First-principles data

Formula	Space group	Functional	Result
monoclinic K2CuTe2	C2/m	r2SCAN+rVV10	N(EF) with SOC 0.31 per eV per atom
tetragonal Cs2In7Bi	P-4m2	r2SCAN meta-GGA	N(EF) with SOC 0.40 per eV per atom
tetragonal HfNbSi	P4/nmm	r2SCAN meta-GGA	N(EF) with SOC 0.40 per eV per atom; cohesive energy including spin-orbit coupling 6.41 eV/atom
AuGeS	Pca21	r2SCAN meta-GGA	N(EF) with SOC 0.29 per eV per atom
rhombohedral Th2GeSe	R-3m	r2SCAN+rVV10	N(EF) with SOC 0.60 per eV per atom
tetragonal NiPdPtAl	I-4m2	r2SCAN meta-GGA	N(EF) with SOC 0.58 per eV per atom
rhombohedral Tl2PaW3O12	R-3m	r2SCAN meta-GGA	N(EF) with SOC 0.30 per eV per atom
tetragonal TiTa5Mo4	P4/mmm	r2SCAN meta-GGA	N(EF) with SOC 0.90 per eV per atom
CaAl2Sn2	P-3m1	r2SCAN meta-GGA	N(EF) with SOC 0.15 per eV per atom
monoclinic Au2SnBi	Pm	r2SCAN meta-GGA	N(EF) with SOC 0.43 per eV per atom
monoclinic SrRhPdBi2	P21/m	r2SCAN+rVV10	N(EF) with SOC 0.47 per eV per atom
trigonal Y3CuAu2	P-3m1	r2SCAN meta-GGA	N(EF) with SOC 0.47 per eV per atom
tetragonal Pt2NiAl	I4/mmm	r2SCAN meta-GGA	N(EF) with SOC 0.62 per eV per atom; cohesive energy including spin-orbit coupling 5.28 eV/atom
tetragonal Ti2Ni2PdPtAl2	P-4m2	r2SCAN meta-GGA	N(EF) with SOC 0.81 per eV per atom
Sc8Te	P-62m	r2SCAN meta-GGA	N(EF) with SOC 0.97 per eV per atom
tetragonal Eu4Ir	I41/amd	r2SCAN meta-GGA	N(EF) with SOC 1.35 per eV per atom
monoclinic UHf2Se6	C2/m	r2SCAN+rVV10	N(EF) with SOC 0.29 per eV per atom
Fe4Rh5Pt	P4/mmm	r2SCAN meta-GGA	N(EF) with SOC 0.56 per eV per atom; cohesive energy including spin-orbit coupling 5.16 eV/atom
tetragonal MgTiIr2	P4/mmm	r2SCAN meta-GGA	N(EF) with SOC 0.15 per eV per atom; cohesive energy including spin-orbit coupling 5.62 eV/atom
Ti11Co4Pt9	P2/m	r2SCAN meta-GGA	N(EF) with SOC 0.58 per eV per atom; cohesive energy including spin-orbit coupling 5.63 eV/atom
tetragonal BaMn2CmO6	P4/mmm	r2SCAN+U	N(EF) with SOC 0.09 per eV per atom
orthorhombic SrRhPtAl5	Imm2	r2SCAN meta-GGA	N(EF) with SOC 0.40 per eV per atom
tetragonal CaBi2Sb	P4/mmm	r2SCAN+rVV10	N(EF) with SOC 0.44 per eV per atom
rhombohedral Pd2PtAg2	R-3m	r2SCAN meta-GGA	N(EF) with SOC 0.91 per eV per atom
HfMoGe	Pnma	r2SCAN meta-GGA	N(EF) with SOC 0.36 per eV per atom
K3Tl2S4	C2/c	r2SCAN+rVV10	N(EF) with SOC 0.48 per eV per atom
tetragonal Hf2MoGa	P4/mmm	r2SCAN meta-GGA	N(EF) with SOC 0.45 per eV per atom
tetragonal MgRu4Sn6	I-42m	r2SCAN meta-GGA	N(EF) with SOC 0.48 per eV per atom
orthorhombic Y2Co2IrB6	Cmmm	r2SCAN meta-GGA	N(EF) with SOC 0.39 per eV per atom; cohesive energy including spin-orbit coupling 6.15 eV/atom
Sr4Bi2N	Cmmm	r2SCAN+rVV10	N(EF) with SOC 0.50 per eV per atom
cubic Y3Ni3Sb4	I-43d	r2SCAN meta-GGA	N(EF) with SOC 0.48 per eV per atom
rhombohedral La2Rh3Sn	R-3m	r2SCAN meta-GGA	N(EF) with SOC 0.50 per eV per atom